Simulation summary

| Compound | Case | Theory | Remark | Built-in potential at zero displacement field (top minus bottom electron barrier) [V] |
|---|---|---|---|---|
| shorted FeCAP made of (001)-oriented Pca21 HfO2 and Mo(110) electrodes | 8 cation planes thick, bcc Mo strained to fit the film, abrupt single-domain model, polarization counted from cubic fluorite, with 1/2 O added for each outermost cation at its top interface | TASK on r²SCAN+rVV10 geometries | not checked against measurements; such voltages were far off in lab checks, mostly with the wrong sign | -0.41 |